Compound, System, Theory, Calculated highest occupied to lowest unoccupied eigenvalue gap [eV]
ZrSHBr, "neutral vacant Br site in a sheet, simulation box of 48 atoms", PBEsol, 0.485